DFT results

With r2SCAN+rVV10, we obtain for a 7-layer stack of MoS2 in AbA BcB CaC AbA BcB CaC AbA stacking (sites lettered from the bottom, anions in capitals) (remark: not checked against measurements) a share of the conduction band minimum on layer 4 from the bottom of 0.00 %, a share of the conduction band minimum on layer 5 from the bottom of 0.00 %, a share of the conduction band minimum on layer 6 from the bottom of 0.00 % and a share of the conduction band minimum on layer 7 from the bottom of 0.00 %.